{"compound": "Pt(111) with 3.7 F per nm² on its terrace", "system": "etch step *PtF + *F → PtF2(g) (the Pt is an adatom, and takes F from the terrace), 1.07 nm² cell", "method": "r2SCAN+rVV10", "remark": "its electronic state is in doubt", "ΔZPE of the barrier [eV]": -0.01}
{"compound": "isolated slab with 8 metal-atom layers built from bulk P21/c ZrO2 in the (011) orientation", "system": "with 4 H2O taken up on each face per 38 Å² cell", "method": "one-shot HSE06 on r2SCAN+rVV10 orbitals and geometries", "remark": "the same calculation in r2SCAN+rVV10 missed its lab check", "surface energy (mean of both faces, relative to the crystal and free H2O at 0 K) [J/m^2]": -0.4, "[E(slab + n H2O) − E(bare slab) − n E(H2O)]/n [eV]": -1.104}
{"compound": "an N vacancy near the interface of Si4O5N2 on Si(001)", "system": "1.9 Å into the amorphous Si4O5N2 from interface 2, at a site bonded to 3 Si", "method": "r2SCAN", "remark": "one site in one model; one charge is only metastable; the defect moves or rebonds away from this site; the same calculation in HSE06 missed its lab check", "thermodynamic charge-state transition energy (+1/-1) from the top of the silicon valence band [eV]": 1.30}
{"compound": "Cl-passivated Si0.5Ge0.5(001)-(2×1) strained to the Si lattice constant (−2.0%)", "system": "reaction GeH4(g) + Cl* → H* + GeH3Cl(g) (exchange with a surface group; the two bonds swap partners) at a surface Si atom, 2.36 nm² cell", "method": "ωB97M-V//r2SCAN+rVV10 with a CCSD(T) cluster correction", "remark": "not checked against measurements; one random arrangement of the alloy", "forward reaction barrier from the adsorbed state [eV]": 1.68, "transition-state energy relative to the separated reactants [eV]": 1.54, "activation energy of the reverse reaction starting from the adsorbed products [eV]": 1.49, "overall activation energy, largest rise from any state to a later one, with desorption included [eV]": 1.68}
{"compound": "Na-Ga codoped zincblende ZnO with 25% and 25% of the cations replaced, respectively", "system": "stress-free, one quasi-random Zn24Na12Ga12O48 cell", "method": "r2SCAN+rVV10", "CN_eff(O)": 3.4, "mean bond length around O [Å]": 1.946}
{"compound": "Ca-Cu-Sn compound Ca6Cu2Sn7", "space_group": "No. 12", "system": "r2SCAN structure, axes b < c < a", "method": "r2SCAN + Boltzmann transport with a constant mean free path", "remark": "this method missed its lab check; so anisotropic that a polycrystal's value can lie far from the mean", "directionally averaged low-field Hall coefficient R0 at T = 295 K [×10⁻¹⁰ m³/C]": 11.8}
{"compound": "Ge-substituted wurtzite Al0.67Sc0.33N (cation-site fraction 6.25%) with compensating cation vacancies (cation-site fraction 2.08%)", "system": "stress-free, one quasi-random Al28Sc16Ge3N48 cell, lowest unconstrained path found for polarization reversal in 48 formula units", "method": "r2SCAN+rVV10", "VTS per cation [Å^3]": 23.21, "ratio of lattice constants c/a at the transition state": 1.491, "calculated band gap Eg (at the transition state) [eV]": 2.9}
{"compound": "gaseous PO(OH)2", "system": "name: dihydroxooxophosphorus", "method": "ωB97M-V//ωB97X-D3(BJ)", "positive-ion energy change on relaxing from the neutral's geometry [eV]": -1.49, "ΔE for anion relaxation from the neutral equilibrium structure [eV]": -1.03}
{"compound": "gas-phase fragmentation of the TeBr2⁻ anion to TeBr⁻ and atomic bromine", "method": "ωB97M-V//ωB97X-D3(BJ)", "remark": "not checked against measurements", "dissociation energy (T = 0 K) [eV]": 2.32}
{"compound": "first transition state in the aqueous cleavage of the Si-O bond of Si(OH)F2-OSiH3 (a cluster model of SiO2) by water (helped by H2PO4⁻)", "system": "3 further explicit waters, etchant at 1 mol/L, associative path; at this point: Si-O forms", "method": "B3LYP-D4/C-PCM", "r(Si–O_leaving) [Å]": 1.621, "magnitude of the imaginary frequency ν‡ [cm^-1]": 164, "forming Si–O bond distance [Å]": 2.244, "attack angle relative to the bond to the leaving group [°]": 83}
{"compound": "HCl/δ-Ni2Si(100) (Ni-terminated, axes b < a < c)", "method": "detailed balance with unit sticking on optB88-vdW//rev-vdW-DF2", "remark": "the same calculation in rev-vdW-DF2 missed its lab check on binding energies; some starts fell apart, so it may be short-lived", "log10 of the desorption rate constant in s⁻¹ at 200 °C": 9.5, "log10 of the desorption rate constant in s⁻¹ at 300 °C": 10.2, "log10 of the desorption rate constant in s⁻¹ at 400 °C": 10.7}
{"compound": "the gas-phase dissociative electron attachment e⁻ + C2F5COF → CF3CF2CO⁻ + F", "system": "parent molecule: pentafluoropropionyl fluoride", "method": "r2SCAN-D4//ωB97X-D3(BJ)", "remark": "not checked against measurements", "thermochemical threshold at 0 K [eV]": 3.46}
{"compound": "electron-impact ion-pair formation from gas-phase AuBr2 giving AuBr⁺ and Br⁻", "method": "r2SCAN-D4//ωB97X-D3(BJ)", "remark": "not checked against measurements", "thermochemical threshold at 0 K [eV]": 9.13}
{"compound": "Ca-substituted wurtzite ZnO (8.33% cation-site substitution)", "system": "stress-free, one quasi-random Zn44Ca4O48 cell", "method": "PBEsol", "remark": "the same calculation in r2SCAN+rVV10 missed its lab check", "ion-clamped dielectric constant perpendicular to c": 4.86, "ε∞,∥": 4.94}
{"compound": "diamond cubic silicon", "space_group": "No. 227", "system": "Ni interstitial neighboring a substitutional B atom (Ni(i)–B(Si)), net spin 1 μB at charge 0 and 0 μB at charge -1", "method": "HISS", "remark": "such values missed their lab check", "vertical emission energy for radiative capture of an electron by the defect in charge state 0 [eV]": 0.33, "vertical absorption energy for exciting an electron from the defect at charge -1 to the conduction band [eV]": 0.70, "classical (Franck-Condon) emission energy for radiative hole capture at charge -1 [eV]": 0.72, "vertical optical ionization energy, hole to the valence band, initial charge state 0 [eV]": 1.09}
{"compound": "an isolated pair of neutral Xe and Bi atoms", "system": "lowest electronic state found, spin-unrestricted", "method": "scalar-relativistic r2SCAN", "N↑ − N↓ at 0.4 Å separation": 1, "N↑ − N↓ at 0.45 Å separation": 1, "N↑ − N↓ at 0.5 Å separation": 1, "N↑ − N↓ at 0.6 Å separation": 1, "N↑ − N↓ at 0.7 Å separation": 3, "N↑ − N↓ at 1 Å separation": 1}
{"compound": "thermal ALD of Ru on Ru(0001) from Ru(acac)3, then O2, then H2", "system": "doses: 10 Pa for 2 s then 100 Pa for 10 s then 100 Pa for 10 s, with 5 s purges, acac: acetylacetonate", "method": "a mean-field microkinetic model on optB88-vdW//rev-vdW-DF2 (worse than guessing on published processes)", "remark": "this model missed its lab check; the model has no sink for the precursor's carbon, so any that stays limits growth; no growth of Ru, with solid RuO2 favoured; that may be false, as this functional puts deposition too far uphill", "net growth per cycle of ruthenium at a deposition temperature of 100 °C [atoms/nm²]": 0.00}
{"compound": "gaseous CoF2(NH2)", "system": "name: amidodifluorocobalt", "method": "r2SCAN-D4//ωB97X-D3(BJ)", "remark": "not checked against measurements; a ground state's spin is unsure", "adiabatic ionisation energy [eV]": 9.93}
{"compound": "reaction Mo((CH3)3CN)2* → Mo(CH3C(CH2)(CH3)N)((CH3)3CN)* + H* on Si-terminated Mo3Si(110)", "method": "harmonic transition-state theory on RPBE//rev-vdW-DF2", "log10(k1/s⁻¹), forward step, T = 200 °C": 1.8, "log10(k1/s⁻¹), forward step, T = 300 °C": 3.6, "log10(k1/s⁻¹), forward step, T = 400 °C": 5.0, "log10 of the reverse rate coefficient in s⁻¹ per surface site at 300 °C, for unit coverages of the reacting species": 10.2}
{"compound": "the reaction SiFI2* → SiFI* + I* on Si-terminated NbSi2(10-12)", "method": "RPBE//rev-vdW-DF2", "remark": "not checked against measurements", "energy of reaction with all species adsorbed separately [eV]": -0.37}
{"compound": "Ir", "space_group": "Fm-3m", "system": "C-O pair (interstitial C and O off-centre on a vacant Ir site), 108-site supercell", "method": "RPBE on rescaled r2SCAN geometries", "remark": "not checked against measurements; may include binding to the vacancy beside O; the interaction reaches far, so further shells and periodic images may matter; only an order of magnitude, with no vibrational entropy", "common logarithm of the equilibrium pair formation constant at 100 °C (pairs over the product of unbound solutes, each normalised per host atom, at infinite dilution)": 14.8, "common logarithm of the equilibrium pair formation constant at 400 °C (pairs over the product of unbound solutes, each normalised per host atom, at infinite dilution)": 8.4}
{"compound": "gas-phase reaction ReCp(CO)2(PF3) → ReCp(CO)2 + PF3", "method": "r2SCAN-D4//PBE0-D3(BJ)", "remark": "not checked against measurements", "bond dissociation energy at 298 K (as an enthalpy) [kJ mol⁻¹]": 290.2}
{"compound": "non-crystalline In-Zn oxide of metal composition In:Zn = 1:3", "system": "Zn atom (bonded to 4 O; 3.57 Å from the defect) at an O vacancy holding one H (charge -1; as H on metal; the missing O was bonded to 1 In and 3 Zn; nearest metals Zn at 2.0 Å, Zn at 2.1 Å, Zn at 2.4 Å, In at 2.5 Å and Zn at 3.1 Å)", "method": "r2SCAN", "remark": "not checked against measurements; a learned potential made the glass; it may ionize in a larger cell; metals trap two of the electrons, and in HSE06 such forms are almost never as stable as charge +1; includes a lasting rearrangement of the glass; without the cell's charged background, about 0.2 eV higher per unit of positive charge; with the core hole its sign may differ", "Zn 1s binding energy shift in the initial-state approximation, relative to the Zn mean in the pristine film [eV]": 0.21, "initial-state Zn 1s core-level binding energy shift relative to the same atom in the defect-free structure [eV]": 0.12}
{"compound": "amorphous 3:2:1 indium-gallium-zinc oxide", "system": "O atom (bonded to 1 In, 1 Ga and 1 Zn; to 2 In, 1 Ga and 1 Zn without the defect; 2.85 Å from the defect) at an O vacancy (charge 0; the missing O was bonded to 3 In and 1 Ga; nearest metals In at 1.4 Å, Ga at 2.1 Å, In at 2.3 Å, In at 2.6 Å and Zn at 3.3 Å)", "method": "LAK on r2SCAN geometries", "remark": "such values missed their lab check; a learned potential made the glass; it may ionize in a larger cell; the sign means little, as η is near 1", "oxygen-17 quadrupolar coupling C_Q [MHz]": 3.97}
{"compound": "an isolated pair of neutral Fe and Se atoms", "system": "lowest electronic state found, classical scattering by the repulsive part of the potential, by centre-of-mass energy", "method": "scalar-relativistic MP2", "remark": "not checked against measurements; less sure, as one determinant describes the pair poorly; far from CCSD(T), as second order isn't enough", "momentum-transport cross section for collisions at 100 eV [Å²]": 3.61, "momentum-transport cross section for collisions at 300 eV [Å²]": 2.31, "momentum-transport cross section for collisions at 1000 eV [Å²]": 1.24}
{"compound": "homonuclear pair of neutral chlorine atoms in isolation", "system": "lowest electronic state found, the interaction energy over the bare nuclei's repulsion", "method": "scalar-relativistic r2SCAN", "remark": "not checked against measurements", "interatomic screening function at 0.45 Å separation": 0.102, "interatomic screening function at 0.5 Å separation": 0.0846, "interatomic screening function at 0.6 Å separation": 0.0616, "interatomic screening function at 0.7 Å separation": 0.0469, "interatomic screening function at 0.8 Å separation": 0.0361, "interatomic screening function at 0.9 Å separation": 0.0266}
{"compound": "InGaZnO4 (amorphous, 6.9 surface OH per nm²)", "system": "Cl atom (in AlClHO; bonded to Al) of the adsorbed product of the step O-AlCl2* + H2O → O-AlCl(OH)* + HCl (earlier: AlCl3 monomer binds at O-H and loses Cl as HCl), coverage 0.86 per nm²", "method": "PBEsol ΔSCF on r2SCAN+rVV10 geometries", "remark": "not checked against measurements; one small patch, and a learned potential made the glass; the surface is metastable, as it has a lower form; the product may have lower forms", "Cl 2p3/2 XPS chemical shift referenced to the Cl atom bonded to Al in the free AlCl3 molecule [eV]": -2.89}
{"compound": "Cu", "space_group": "Fm-3m", "system": "interstitial C at the 1/2⟨110⟩ 60° dislocation, Burgers vector 1/2⟨110⟩, line along ⟨110⟩, glide plane (111), one defect per 7.6 Å of line", "method": "PBEsol", "nearest-neighbor distance of C in the bulk [Å]": 1.89, "Löwdin charge of C in the bulk [e]": -1.40}
{"compound": "gas-phase dissociation RuCpEt(CO) → RuCpEt + CO", "method": "PBE0-D3(BJ)//ωB97X-D3(BJ)", "remark": "not checked against measurements", "bond dissociation energy at 0 K [eV]": 2.39}
{"compound": "Mo(110), with half a layer of O in threefold hollows (2×1)", "system": "O atom (in Cl3MoO; bonded to Mo) of reacted MoOCl4 (split into Cl3MoO (on Mo and O) and Cl (on Mo)), coverage 0.89 per nm²", "method": "r2SCAN ΔSCF on r2SCAN+rVV10 geometries", "remark": "its lab check passed, but had no case like this; other products may be lower", "O 1s BE (vs. EF, one-point calibration to experiment) [eV]": 530.42}
{"compound": "gas-phase dissociative ionization e⁻ + Hf(OMe)4(NHMe2) → Hf(OMe)3(NHMe2) + OCH3⁺ (rearranged) + 2 e⁻", "method": "PBE0-D3(BJ)//ωB97X-D3(BJ)", "remark": "not checked against measurements", "thermochemical threshold at 0 K [eV]": 12.26}
{"compound": "amorphous Ga-Zn oxide (Ga:Zn = 1:1)", "system": "Ga atom (with a share of the trapped electrons; neighbours O at 1.88, 1.92 and 2.00 Å; nearest metal Ga at 2.41 Å; 2.68 Å from the defect) at interstitial H (charge -1; as a hydroxyl; nearest metals Ga at 2.4 Å, Ga at 2.5 Å, Zn at 2.5 Å, Ga at 2.7 Å and Ga at 2.9 Å)", "method": "r2SCAN", "remark": "not checked against measurements; a learned potential made the glass; metals trap two of the electrons, and in HSE06 such forms are almost never as stable as charge +1; includes a lasting rearrangement of the glass; without the cell's charged background, about 0.2 eV higher per unit of positive charge; with the core hole its sign may differ", "Ga 1s binding energy shift in the initial-state approximation, relative to the Ga mean in the pristine film [eV]": 0.11, "initial-state Ga 1s core-level binding energy shift relative to the same atom in the defect-free structure [eV]": 0.32}